DFT results

crystal & system & theory & remark & apparent activation energy relative to the separated reactants [eV] & activation energy E_a referenced to the adsorbed state [eV] & ΔE_TS, inhibited minus uninhibited surface, each at its best site [eV] \\
\hline
a-HfO2 slab with 6.7 surface OH per nm² & reaction O-H* + HfCp(OMe)3 → O-Hf(OMe)3* + CpH (HfCp(OMe)3 = (cyclopentadienyl)trimethoxohafnium) at a full inhibitor layer of aniline (bound by aniline + OH* → C6H6N* + H2O; 4.2 per nm²), surface cell area 1.19 nm² & optB88-vdW//r2SCAN+rVV10 & not checked against measurements; from a constrained structure, not a true saddle; one patch of a glass that a learned potential made & 2.63 & 3.48 & 4.27 \\